Computed values

- TaSn2 (space group Fddd, no. 70): optPBE-vdW density of states within about 0.4 eV of the Fermi energy 0.519 states/eV per atom
- Ti2WAl (space group P4/mmm), neutral Al-on-W antisite, 32-atom cell: MS-PBEl density of states within about 0.4 eV of the Fermi energy 0.617 states/eV per atom
- YNi2Zn4 (space group P42/mnm, no. 136), (001) face, slab thickness = 4.0 Å: optPBE-vdW density of states within about 0.2 eV of the Fermi energy 0.625 states/eV per atom
- Co3PdNi (space group Cmcm, no. 63): SevenNet-0 (machine-learned potential) (remark: without LO-TO splitting) highest optical phonon frequency at Γ 257 cm⁻¹
- CoNi5 (space group P4/mmm), (110) surface, 5.2 Å film: HSE12 (remark: doubtful: the run may have ended in a false, metastable or unconverged electronic or spin state) work function Φ 4.2 eV
- copper molybdate-III, point defect Co(Cu), substitution level 1/4: HISS (remark: not the ground state; doubtful) theoretical largest E_g near the Fermi energy 3.076 eV
- Zr2N2O (space group C2/m, no. 12): DD-r2SCANH theoretical largest E_g near the Fermi energy 3.029 eV, theoretical energy gap between occupied and unoccupied states 3.029 eV
- Cu2InAlTe4 (space group I-42m, no. 121), point defect Ag(Cu), doped with 10% silver: hybrid DFT (HSE06) theoretical largest E_g near the Fermi energy 1.139 eV, theoretical energy gap between occupied and unoccupied states 1.139 eV
- WTiO4 (space group P21), (001) surface, 5.1 Å film: hybrid DFT (HSE06) theoretical bandgap 1.3 eV
- Sn2SSe3 (space group R-3m, no. 166), two-dimensional structure, 1 monolayer: DFT (LDA) E_vac − E_VBM 6.2 eV
- Ti2NbIn (space group Cmcm, no. 63), (001) face, slab thickness = 7.1 Å: PET-OMat-S (machine-learned potential) surface energy σ 1.7 J/m2
- Sr4Mg3Al (space group P4/mmm, no. 123), (110) face, slab thickness = 8.6 Å: hybrid DFT (HSE06) (remark: doubtful: it includes the strain energy of another functional's geometry) surface energy σ 0.5 J/m2
- Fe7Pt6Pd (space group P4/mmm, no. 123): DFT (r2SCAN) density of states within about 0.4 eV of the Fermi energy 0.599 states/eV per atom, spin polarization ratio near the Fermi energy -51.92 %, largest local spin magnetic moment μ_spin 3.198 Bohr magnetons
- Zr6IrSn2 (space group P-62m, no. 189), point defect Bi(Sn), substitution level 1/6: DFT (PBEsol) ΔE_sub 0.3 eV
- strontium tungstate (space group Cmc21, no. 36), (110) face, slab thickness = 3.7 Å: DFT (PBEsol) E_vac − E_VBM 6.5 eV
- trirutile Ta2VO6: hybrid DFT (HSE06) (remark: not the ground state) theoretical largest E_g near the Fermi energy 1.279 eV, theoretical energy gap between occupied and unoccupied states 1.279 eV, largest local spin magnetic moment μ_spin 2.550 Bohr magnetons
- Sc6PtTe2 (space group P31m), neutral Sc vacancy (12-fold site), 27-atom cell: DFT (r2SCAN) density of states within about 0.4 eV of the Fermi energy 0.897 states/eV per atom
- Zr6CoAs2 (space group P31m), neutral Zr vacancy (13-fold site), 27-atom cell, from the pure elements: DFT (PBEsol) formation enthalpy 3.1 eV
- VPt3S2Se6, point defect Bi(S) (next to 3 Pt) in a sheet, substitution level 1/6: DFT (PBEsol) (remark: doubtful) work function Φ 5.2 eV
- Sc2PdZn6 (space group C2/m), (110) surface, 9.5 Å film: DFT (PBEsol) density of states within about 0.2 eV of the Fermi energy 0.581 states/eV per atom
- K2Na2SeTe (space group P4mm, no. 99), point defect Rb(Na), substitution level 1/8: hybrid DFT (HSE06) theoretical largest E_g near the Fermi energy 2.566 eV, theoretical energy gap between occupied and unoccupied states 2.566 eV
- HfTa5Mo4 (space group P4/mmm, no. 123): MS-B86bl (remark: doubtful: it includes the strain energy of another functional's geometry) E_form -0.1 eV per atom
- W2SeTe3, Mo substituting for W (next to 2 Se and 4 Te) in a sheet, 1 in 12: DFT (PBEsol) (remark: doubtful) electron affinity (EA) 3.7 eV
- MgWPd6 (space group P4/mmm, no. 123), point defect Pd(W)^{0}, pure-element reservoirs, 32-atom supercell: DFT (r2SCAN) formation enthalpy -0.1 eV